Simulation summary

Within hybrid DFT (HSE06), Rh replacing Al (RhAl) in luzonite Ga3AlAs4 [P-43m, No. 215] (ordered phase of the alloy) (remark: a lower state may be missing; a charge may not be stable; unreliable, as a larger cell changes the relaxation energy greatly) is found to have a relaxation energy (electron capture at charge +1) of 0.21 eV and a mean phonon energy (electron capture at charge +1) of 18 meV.
Within r²SCAN on HSE06 geometries, Be on Ga's site next to a vacancy of Ga in wurtzite GaN [P63mc] (charge -1, spin 3/2, about C1 symmetry, nucleus: Ga with 4 N at 1.93 to 1.96 Å, 1.93 Å from the atom with the most spin) is found to have a quadrupole coupling eQVzz/h of ⁶⁹Ga of -12.8 MHz and a net spin on the atom (in its Voronoi cell) of -0.006 electrons.
Within PBEsol ΔSCF on r²SCAN+rVV10 geometries, a C atom (in C12H14O3Y; bonded to H, O and 2 C) of the adsorbed product of the step O-Y(MeCp)2* + O3 → O-Y(MeCp)(MeCpO3)* (earlier: Y(MeCp)3 binds at O-H and loses MeCp as MeCpH) on OH-terminated α-cristobalite SiO2(101) bearing 4.9 single Si–OH groups per square nanometer (surface coverage 0.61 nm⁻²) (remark: not checked against measurements; the product may have lower forms) is found to have a core-level C 1s binding-energy shift (relative to C bonded to H, 2 C and Y in gaseous Y(MeCp)3, C-C 1.41 Å, C-Y 2.72 Å) of 2.24 eV.
Within TASK, N on O's site near the interface of SiO2 on the polar faces of Al0.25Ga0.75N (2.2 Å into the amorphous SiO2 from interface 1, the metal face, (0001), of Al0.25Ga0.75N against SiO2, at a site bonded to 2 Si) (remark: one site in one model; one charge is only metastable; the same calculation in HSE06 missed its lab check) is found to have a transition level above valence band of Al0.25Ga0.75N (+1/0) of -0.17 eV.
An O atom (bonded to 2 Ga and 1 Zn; 3.19 Å from the defect) at interstitial H (charge +1; as a hydroxyl; nearest metals Zn at 2.4 Å, Ga at 2.4 Å, Zn at 2.4 Å, Ga at 2.6 Å and Zn at 3.0 Å) in amorphous Ga-Zn oxide (Ga:Zn = 1:1) was studied in DFT (r2SCAN) (remark: such values missed their lab check; a learned potential made the glass), where its quadrupole coupling C_Q of ¹⁷O equals 4.74 MHz and its field-gradient asymmetry η equals 0.13.
an Nb atom dissolved interstitially in amorphous Ti42Si8N50 (seeded in the largest open-volume sites and relaxed, site-averaged) was studied in RPBE on r²SCAN geometries (remark: not checked against measurements; a learned potential made the glass), where its solution energy (against bulk Nb) equals -0.08 eV.
missing O atom near the interface of a SiO2 film on Si(111) (a-SiO2 side, 4.5 Å from interface 1, site with 2 Si nearest neighbors) was studied in hybrid DFT (HSE06) (remark: one site in one model; this method missed its lab check), where its effective correlation energy U (charge +1) equals -1.24 eV.
Within HSE06 band edges on the r²SCAN+rVV10 line-up, a shorted Al0.86Sc0.14N thin-film capacitor (wurtzite structure, (0001) orientation) with MoN(0001) electrodes terminated by molybdenum (abrupt-interface single-domain slab with 8 cation planes, minority cations forming ordered zigzag chains, film lattice imposed in plane on NiAs-type MoN) (remark: this method missed its lab check) is found to have an electron barrier (interface that the polarization points away from) of 1.82 eV, an electron barrier (interface that the polarization points toward) of 2.41 eV, a hole barrier (interface that the polarization points away from) of 3.03 eV and a hole barrier (interface that the polarization points toward) of 2.44 eV.
the reaction HCHO* → CH2* + O* on Rh(111) precovered with 2.5 Me-amd per nm² (1.57 nm² cell, Me-amd: N,N'-dimethylacetamidinate) was studied in rev-vdW-DF2 (remark: not checked against measurements), where its reaction energy (each species adsorbed separately) equals -0.22 eV.
Within hybrid DFT (HSE06), a pair made of S replacing O and a vacancy on the Zn sublattice (SO–VZn) in wurtzite ZnO [P6_3mc, No. 186] (charge +1, spin 1/2, about C1 symmetry, nucleus: Zn with 4 O at 1.94 to 1.98 Å, 3.57 Å from the atom with the most spin) (remark: the isotropic part lacks core polarization) is found to have an isotropic ⁶⁷Zn hyperfine coupling a of -6.61 MHz and an axial ⁶⁷Zn hyperfine coupling b (A∥ = a + 2b) of 0.91 MHz.
Within HSE06 on r²SCAN geometries, a recoiling Se atom in WSe2 (2H polytype, bonded to 3 W, 150-atom cell at 0 K, at r2SCAN+rVV10's lattice, kicked about 3° off [10-10], 65° from pointing at a bonded neighbour, on a line that passes 1.5 Å from the W atom 3.9 Å ahead, one trajectory after a recoil of 51.4 eV) (remark: not checked against measurements) is found to have a potential energy over the perfect crystal's (at the trajectory's highest frame) of 41.84 eV.
Si3H8 adsorbed on Si-terminated MnP-type RhSi(011) (axes b < a < c) precovered with 4.4 PF3 per nm² (1.58 nm² cell) was studied in optB88-vdW//rev-vdW-DF2 (remark: the same calculation in rev-vdW-DF2 missed its lab check on clean surfaces; it may split as it lands), where its adsorption energy (negative if bound) equals -0.57 eV.
Within PBEsol on HSE06 geometries, a pair made of B replacing Al and a vacancy on the N sublattice (BAl–VN) in wurtzite AlN [P6_3mc, No. 186] (charge +2, spin 1/2, about Cs symmetry, nucleus: Al with 3 N at 1.82 to 1.83 Å, 3.45 Å from the atom with the most spin) is found to have a quadrupole coupling eQVzz/h of ²⁷Al of 26.5 MHz and a net spin on the atom (in its Voronoi cell) of 0.134 electrons.
Within r²SCAN+rVV10 on rescaled r²SCAN geometries, Ar trapped at a vacancy of N in MoN [Pnma] (remark: not checked against measurements; the small cell strains the interstitial, raising its energy) is found to have a log10 of the vacancies per host atom needed to trap half of the Ar (100 °C) of -56.9, a log10 of the vacancies per host atom needed to trap half of the Ar (400 °C) of -31.5 and a log10 of the vacancies per host atom needed to trap half of the Ar (800 °C) of -19.7.
Within PBE0-D3(BJ) on r²SCAN+rVV10 geometries, the reaction Si-O + H2S → Si-SH + H-O of one molecule with one Si-O bond in a-La2Si2O7 (at one typical bond) (remark: barely checked against measurements; a learned potential made the glass; probably about 0.2 eV too low, to judge by coupled cluster on molecules; the search is unsure in glasses with a metal; many such bonds gave no path; a higher saddle may lie on the way; includes the molecule's move from another atom, where it may react more easily) is found to have an activation barrier (from the molecule's lowest state beside the bond) of 1.06 eV.
Within HSE06 on r²SCAN geometries, a Zn atom (bonded to 5 O at 2.04 to 2.35 Å) in amorphous In-Zn oxide (In:Zn = 1:5) (defect-free, quenched sample 6) (remark: such values missed their lab check; a learned potential made the glass) is found to have a quadrupole coupling C_Q of ⁶⁷Zn of 5.7 MHz.
Within optB86b-vdW on r²SCAN geometries, Zr migration by the vacancy mechanism in Al3Sc [Pm-3m] (starting from Zr on Al's site and a vacancy of Al, whose lowest pair has Zr moved to Sc's site) (remark: not checked against measurements; the host rearranges differently round the pair and the lone vacancy) is found to have a solute-vacancy binding energy (positive if they attract) of 0.53 eV.
An O atom (bonded to 3 Ga; 3.59 Å from the defect) at an O vacancy holding two H (charge 0; as two H on metals; the missing O was bonded to 2 In and 2 Ga; nearest metals Ga at 2.2 Å, In at 2.3 Å, In at 2.4 Å, Ga at 2.5 Å and In at 3.4 Å) in amorphous In-Ga-Zn oxide (In:Ga:Zn = 2:3:1) was studied in HSE06 on r²SCAN geometries (remark: such values missed their lab check; a learned potential made the glass), where its quadrupole coupling C_Q of ¹⁷O equals 4.79 MHz.
A pair made of Al replacing Hf and Y replacing Hf (AlHf–YHf) in HfZrO4 [Pc, No. 7] (polar orthorhombic phase, Hf and Zr in alternate (001) planes, charge -1, spin 1/2, about C1 symmetry, nucleus: Hf with 7 O at 2.06 to 2.22 Å, 3.63 Å from the atom with the most spin) was studied in hybrid DFT (HSE06) (remark: this charge is never the stable one), where its net spin on the atom (in its Voronoi cell) equals -0.001 electrons and its net d spin on the atom (in its PAW sphere) equals -0.001 electrons.
the surface dissociation step HfHF* + * → HfF* + H* on Hf/N-terminated HfN(100) was studied in optB88-vdW//rev-vdW-DF2 (remark: this method puts whole depositions too far uphill), where its reaction energy (each species adsorbed separately) equals 0.93 eV.
Within r²SCAN+rVV10, a regular Al-O bond near the interface of amorphous Al2O3 on monolayer WSe2 (1.8 Å into the amorphous Al2O3 from interface 1, total charge 0, reaction: among the atoms of Al-O + H2, a step that breaks Al-O and H-H and forms Al-H, Al-O and O-H) (remark: one path at one site in one model; not checked against measurements) is found to have an energy of the initial state relative to the neutral site alone and H2 in the gas of 0.62 eV and an energy of the final state relative to the neutral site alone and H2 in the gas of 1.10 eV.
Within transition-state theory on RPBE with r²SCAN+rVV10's prefactor, a single Al adatom at an A step (with a square microfacet), with Ag in every second site of its edge, of Al(111) (remark: the same calculation in r2SCAN+rVV10 missed its lab check on barriers; the adatom is metastable, as it's lower once it enters or rearranges the surface; the added element's arrangement is assumed) is found to have a rate per path of descending the step by a hop (25 °C) of 750000 s⁻¹, a rate per path of descending the step by a hop (100 °C) of 1.5e+07 s⁻¹, a rate per path of descending the step by a hop (250 °C) of 4.6e+08 s⁻¹ and a rate per path of descending the step by a hop (400 °C) of 3e+09 s⁻¹.
an antiparallel bilayer of CdCl2 on GaSe in AbbA AcB stacking (sites lettered from the bottom, anions in capitals, strained to a common lattice) was studied in HSE06-D3(BJ) on r²SCAN+rVV10 geometries (remark: not checked against measurements; sensitive to the layer spacing, which this method didn't relax), where its energy relative to AbbA BaC stacking equals 80.34 meV per unit cell.
A surface Ir atom (bonded to 9 Ir, and to C of the adsorbate; 0.1 Å above the adsorbate-free surface's top heavy atom; one of 3 alike) beside intact adsorbed HfCp(NMe2)3 on bare Ir(111) (coverage 0.98 per nm²) was studied in r²SCAN ΔSCF on r²SCAN+rVV10 geometries (remark: its lab check passed, but had no case like this; partly dissociated, with a bond stretched by over 18%), where its core-level Ir 4f7/2 binding energy (from the Fermi level, calibrated to one measured line) equals 60.47 eV, its core-level Ir 4f7/2 binding-energy shift (relative to the substrate's own line) equals -0.34 eV, its initial-state part of the Ir 4f7/2 shift (relative to the substrate's own line) equals -0.44 eV and its final-state (screening) part of the Ir 4f7/2 shift (relative to the substrate's own line) equals 0.10 eV.